BaIn6 (Cmmm) by r2SCAN => formation energy from the elements -0.31 eV atom⁻¹
K2HgTe2 (Ibam) by r²SCAN+rVV10 => min. optical phonon freq. (Γ point) 38 1/cm, highest zone-centre phonon wavenumber with the longitudinal-optical (LO) correction 150 1/cm
RbS3 (rubidium sulfide) (C2) by r²SCAN+rVV10 => calculated band gap 1.59 eV
Sr(SCN)2 (C2/c) by r2SCAN => theoretical density 2.48 g cm⁻³, signed distance to the hull of all other phases (positive above) 189 meV atom⁻¹, cohesive energy Ec 5.16 eV atom⁻¹